Computed values

CaPtSb (P-6m2)
functional: DFT-r2SCAN
unscreened plasma energy of free electrons: 5.11 eV
least unscreened plasma energy over polarisations: 4.45 eV
lowest plasmon: 13.88 eV
interband onset: 0.63 eV
sunlight absorbed by an opaque piece: 48 %
daylight through a 10 nm film: 44 %